According to r2SCAN, CuFe2Cr3S8 (R3m, #160) has an E_form of -0.8 eV atom⁻¹.
At the r2SCAN level, EuPtAl2 (Cmcm, #63) shows an E_form of -0.9 eV atom⁻¹.
At the r2SCAN level, GdTaGe (P4/nmm, #129) shows an E_form of -0.7 eV atom⁻¹.
According to r2SCAN+U, monoclinic TmNiO3 has an E_form of -2.6 eV atom⁻¹.